{"compound": "PON", "space_group": "Pca21", "method": "r2SCAN", "modulus of rigidity [GPa]": 39, "Young's modulus [GPa]": 84}
{"compound": "LiZr2RhIrCuSn2", "space_group": "R3m", "method": "r²SCAN+rVV10", "modulus of rigidity [GPa]": 52, "Young's modulus [GPa]": 140}
{"compound": "TlGeTe2", "space_group": "P21/c", "method": "r²SCAN+rVV10", "modulus of rigidity [GPa]": 11, "Young's modulus [GPa]": 27}
{"compound": "YTc5Si", "space_group": "Amm2", "method": "r2SCAN", "modulus of rigidity [GPa]": 41, "Young's modulus [GPa]": 113}
{"compound": "barium nitride (Ba3N)", "space_group": "P63/mcm", "method": "r²SCAN+rVV10", "modulus of rigidity [GPa]": 6, "Young's modulus [GPa]": 15}
{"compound": "Mg2Zn2Te3I2", "space_group": "I-4m2", "method": "r²SCAN+rVV10", "modulus of rigidity [GPa]": 12, "Young's modulus [GPa]": 30}
{"compound": "TlAlGe2O6", "space_group": "I41/a", "method": "r2SCAN", "modulus of rigidity [GPa]": 20, "Young's modulus [GPa]": 52}
{"compound": "AlSb3O6", "space_group": "P21", "method": "r²SCAN+rVV10", "modulus of rigidity [GPa]": 23, "Young's modulus [GPa]": 57}
{"compound": "magnesium tin fluoride (MgSnF6)", "space_group": "R-3", "method": "r2SCAN", "modulus of rigidity [GPa]": 31, "Young's modulus [GPa]": 63}
{"compound": "nickel rhenium oxide (NiReO4)", "space_group": "P2/c", "method": "r2SCAN", "modulus of rigidity [GPa]": 72, "Young's modulus [GPa]": 190}
{"compound": "Nb5C4N", "space_group": "R3m", "method": "r2SCAN", "modulus of rigidity [GPa]": 186, "Young's modulus [GPa]": 466}
{"compound": "(NO)(AsF6)", "space_group": "P1", "method": "r²SCAN+rVV10", "modulus of rigidity [GPa]": 11, "Young's modulus [GPa]": 28}
{"compound": "intermetallic Ca4ThIr", "space_group": "I4/m", "method": "r2SCAN", "modulus of rigidity [GPa]": 17, "Young's modulus [GPa]": 42}
{"compound": "ordered SnTe0.25Se1.75", "space_group": "R3m", "method": "r2SCAN", "modulus of rigidity [GPa]": 22, "Young's modulus [GPa]": 55}
{"compound": "copper magnesium indium telluride (CuMg2InTe4)", "space_group": "I-42m", "method": "r²SCAN+rVV10", "modulus of rigidity [GPa]": 16, "Young's modulus [GPa]": 44}
{"compound": "GdBiFe2O6", "space_group": "Pmc21", "method": "r2SCAN", "modulus of rigidity [GPa]": 77, "Young's modulus [GPa]": 202}